First-principles data

C13H12S2 (P21212, #18) by r2SCAN+rVV10 -> energy above the convex hull 150 meV atom⁻¹, E_coh per atom 4.97 eV/atom, calculated density 1.45 g/cc
Pd5CuAs (P4/mmm) by r²SCAN -> N(E_F) 0.41 per eV per atom
Tl2GaVCl6 (P-1) by r2SCAN+U+rVV10 -> formation energy -1.2 eV/atom
ordered Ba0.5Sr0.5IrN (P-4m2, #115) by r²SCAN -> barium 5d density of states at the Fermi energy per eV per barium atom 0.24, strontium 4d density of states at the Fermi energy per eV per strontium atom 0.19, iridium 5d density of states at the Fermi energy per eV per iridium atom 0.43, nitrogen 2p density of states at the Fermi energy per eV per nitrogen atom 0.20
La2Rh3CuGa4 (P-4m2) by r²SCAN -> elastic stiffness C11 142 GPa, elastic stiffness C12 92.1 GPa, elastic stiffness C13 108 GPa, elastic stiffness C33 149 GPa, elastic stiffness C44 28.3 GPa, elastic stiffness C66 0.2 GPa
MgTi2O2(PO4)2 (Fdd2, #43) by r²SCAN -> CBM effective mass 8.10 mₑ
ZrRuIn5 (P4/mmm, #123) by r²SCAN -> abs. cross section per particle volume (small sphere in water, 400–700 nm) 13 μm²/μm³, abs. cross section per particle volume (small sphere in water, 700–1350 nm) 6.8 μm²/μm³
Y8Si3Te4Se (R-3m, #166) by r2SCAN+rVV10 -> B_0 69 GPa
Ba3Mg3Ag8 (Immm, #71) by r²SCAN -> hyperbolic window width 0.00 eV, average imaginary part of the interband relative permittivity (800–2500 nm) 41
Mn5(SO3)2(SO4)(OH)4·2H2O (P21/m) by r2SCAN+U -> Mn 3d electron count per atom (filled states) 5.2, VBM-referenced center of mass of the occupied Mn 3d partial DOS -2.53 eV, H 1s electron count per atom (filled states) 0.3, VBM-referenced center of mass of the occupied H 1s partial DOS -8.00 eV, S 3p electron count per atom (filled states) 1.8, VBM-referenced center of mass of the occupied S 3p partial DOS -6.64 eV
Cs2SnS3 (C2/m, #12) by r2SCAN+rVV10 -> average atomic basin volume of cesium from Bader analysis 39.8 Å^3, average atomic basin volume of tin from Bader analysis 19.0 Å^3, average atomic basin volume of sulfur from Bader analysis 38.2 Å^3
LiLa2CuO2Te2 (P-4m2) by r²SCAN -> ΔE(VB1–VB2) 0.00 eV
K4Br2ClF (Imma, #74) by r2SCAN+rVV10 -> ΔE(VB1–VB2) 0.08 eV
Ca3Ag9Ga2 (Immm, #71) by r²SCAN -> formation energy -0.2 eV/atom
BaB2Se4 (I4/m) by r²SCAN -> rigidity modulus 8.6 GPa, modulus of elasticity 23.3 GPa, Poisson ratio (ν) 0.36, calculated density 4.68 g/cc, bulk modulus 26.6 GPa, universal elastic anisotropy index 29
Li4CeY3S8 (R-3m, #166) by r²SCAN -> Ce 5d electron count per atom (filled states) 1.8, Ce 4f electron count per atom (filled states) 1.2, VBM-referenced center of mass of the occupied Ce 4f partial DOS -0.34 eV, Y 4d electron count per atom (filled states) 1.8, S 3p electron count per atom (filled states) 4.9, VBM-referenced center of mass of the occupied S 3p partial DOS -3.55 eV
Ba2Ag6In (P-3m1, #164) by r²SCAN -> mean net atomic charge of Ba from Bader analysis 1.24 e, mean net atomic charge of Ag from Bader analysis -0.38 e, mean net atomic charge of In from Bader analysis -0.20 e
C8H24F6N2Tc (R-3, #148) by r2SCAN+rVV10 -> electron effective mass for density of states calculations 34 mₑ, conduction band effective density of states N_c at 300 K 5e+21 cm⁻³, gap to the next-higher conduction band in the same spin channel 0.00 eV, separation between the spin-up and spin-down conduction band minima 1.34 eV, hole DOS effective mass 32 mₑ, effective valence band density of states (300 K) 4.5e+21 cm⁻³
ScMg2Ga6 (P6/mmm) by r²SCAN -> magnitude of e²qQ/h at the Mg site 1.85 MHz, Mg NQR frequency ν_NQR (highest line) 0.554 MHz, V_zz at the Ga nucleus 5.20 ×10²¹ V/m², η of the EFG at Ga 0.61, magnitude of e²qQ/h at the Ga site 21.5 MHz, Ga NQR frequency ν_NQR (highest line) 11.4 MHz
Ba2Pd4GaAs3 (P-4m2) by r²SCAN -> cell volume per atom 21 Å3/atom
Mn2ZnGa (I4/mmm, #139) by r²SCAN -> cell volume per atom 14 Å3/atom
(NH4)3Fe(PO3F)2F2 (P21/m, #11) by HSE06 -> calculated band-gap energy 4.2 eV
ScRh4Ge6 (I-42m, #121) by r²SCAN -> cell volume per atom 17 Å3/atom
La3YAg2 (Pmc21, #26) by r²SCAN -> reflectivity (450 nm) 53 %, reflectivity (550 nm) 62 %, reflectivity (633 nm) 62 %, reflectivity (650 nm) 62 %
Rb3NbF6 (P-1, #2) by r²SCAN -> electron effective mass for density of states calculations 19 mₑ, conduction band effective density of states N_c at 300 K 2.1e+21 cm⁻³, gap to the next-higher conduction band in the same spin channel 0.53 eV, separation between the spin-up and spin-down conduction band minima 0.53 eV, hole DOS effective mass 28 mₑ, effective valence band density of states (300 K) 3.7e+21 cm⁻³
Lu4Al2O9 (P21/c, #14) by r2SCAN shifted to the HSE06 gap -> energy at which direct absorption first reaches 1 per micrometre 5.89 eV, calculated absorption edge offset above E_g 0.07 eV, energy at which direct absorption first reaches 10 per micrometre 7.11 eV, coefficient of direct absorption for 589 nm light 0.00 per μm, ideal solar cell efficiency for a 0.5 μm thick absorber with direct absorption only 0.0 %
Li6H4O (Cmcm, #63) by r²SCAN -> mean net atomic charge of Li from Bader analysis 0.87 e, mean net atomic charge of O from Bader analysis -1.73 e, mean net atomic charge of H from Bader analysis -0.87 e
Bi4O7 (P-1, #2) by r²SCAN -> effective mass of holes at 11° to the a-axis 1.9 mₑ, m_h* (20° from b) 3.9 mₑ, hole effective mass at 18° from the normal to the ab plane 6.6 mₑ
SrSnO2 (Pmmn, #59) by r2SCAN+rVV10 -> hole DOS effective mass 5.2 mₑ, effective valence band density of states (300 K) 3e+20 cm⁻³, ΔE(VB1–VB2) 0.00 eV
Na2SnS2F2 (C2/m) by HSE06 -> calculated minimum vertical gap between the valence and conduction bands 2.97 eV, calculated fundamental gap including spin–orbit effects 2.71 eV, calculated minimum direct band gap with spin-orbit coupling 2.98 eV
Cs2CeSnS4 (P2/m, #10) by r2SCAN+rVV10 shifted to the HSE06 gap -> calculated absorption edge offset above E_g 0.17 eV, energy at which direct absorption first reaches 10 per micrometre 1.51 eV, ideal solar cell efficiency for a 0.5 μm thick absorber with direct absorption only 23.9 %
SrZn2Cl6 (C2/c, #15) by r2SCAN+SOC -> energy separation of the spin-split valence bands 0.00 meV, linear-in-k valence-band spin-splitting parameter 0.00 eV Å, magnitude of the conduction-band spin splitting 0.00 meV, coefficient α of the linear-in-k spin splitting in the conduction band 0.00 eV Å